{"formula": "copper (Cu)", "sg": "Fm-3m, #225", "case": "substitutional Mn-P pair (both on Cu sites), supercell with 108 lattice sites", "xc": "RPBE on rescaled r2SCAN geometries", "remark": "the same calculation in r2SCAN missed its lab check on indium's pairs in Cu and Ag", "binding energy of the lowest-energy configuration found (positive = attractive) [eV]": 0.104}
{"formula": "ruthenium (Ru)", "sg": "P63/mmc, #194", "case": "F-N complex (off-center substitutional F at the Ru site, interstitial N), supercell of 96 sites, pair distance 4.24 Å, 1 shared host neighbour, F with 5 and N with 5 neighbouring Ru", "xc": "RPBE on rescaled r2SCAN geometries", "remark": "not checked against measurements; may include binding to the vacancy beside F; the interaction reaches far, so further shells and periodic images may matter", "E_bind (> 0 attractive, < 0 repulsive) [eV]": 0.279}
{"formula": "copper dialuminide (CuAl2)", "sg": "I4/mcm, #140", "case": "pair of carbon and fluorine interstitials, θ-phase structure, supercell of 96 sites, pair separation 3.10 Å, no shared host neighbors, C with 4 Al neighbors, F with 2 Al neighbors", "xc": "PBEsol on rescaled r2SCAN geometries", "remark": "not checked against measurements; the interaction reaches far, so further shells and periodic images may matter", "E_bind (> 0 attractive, < 0 repulsive) [eV]": 0.223}
{"formula": "molybdenum (Mo)", "sg": "Im-3m, #229", "case": "C_i–S_Mo defect pair, 108-site supercell, pair distance 2.79 Å, no shared host neighbors, C coordinated to 5 Mo", "xc": "RPBE on rescaled r2SCAN geometries", "remark": "not checked against measurements; the interaction reaches far, so further shells and periodic images may matter; may not be converged with the k-mesh", "E_bind (> 0 attractive, < 0 repulsive) [eV]": 0.042}
{"formula": "rhodium metal (Rh)", "sg": "Fm-3m, #225", "case": "Ti_Rh + N_i defect complex, cell with 108 lattice sites, defect–defect distance 3.38 Å, 3 bridging host atoms, N 6-fold coordinated to Rh", "xc": "DFT-r2SCAN", "remark": "not checked against measurements; the interaction reaches far, so further shells and periodic images may matter", "E_bind (> 0 attractive, < 0 repulsive) [eV]": 0.086}
{"formula": "Al", "sg": "Fm-3m", "case": "Ti-H pair (Ti on Al's site and interstitial H), 108-site supercell", "xc": "PBEsol on rescaled r2SCAN geometries", "remark": "not checked against measurements", "binding energy of the lowest-energy configuration found (positive = attractive) [eV]": 0.359}
{"formula": "nickel monoaluminide (NiAl)", "sg": "Pm-3m, #221", "case": "interstitial-substitutional H-O pair, with O replacing Ni and displaced from the ideal lattice site,, CsCl-structured host, 108-site supercell, separation 4.10 Å, disjoint first-neighbour shells, local environment of H: 2 Ni and of O: 4 Al, 1 Ni", "xc": "DFT-r2SCAN", "remark": "not checked against measurements; the lone H has another site of nearly the same energy; may include binding to the vacancy beside O", "E_bind (> 0 attractive, < 0 repulsive) [eV]": 0.026}
{"formula": "one Ca atom on free-standing monolayer 1T-SnS2 with one S vacancy in the upper face", "xc": "r2SCAN+rVV10", "remark": "this method missed its lab check; a lower state that displaces an atom of the sheet isn't counted", "binding energy at the most stable site, relative to the free atom (positive = bound) [eV]": 4.83, "energy at the most stable site relative to bulk Ca [eV]": -2.59, "relative energy of the deepest site (zero: adatom on pristine sheet) [eV]": -0.72}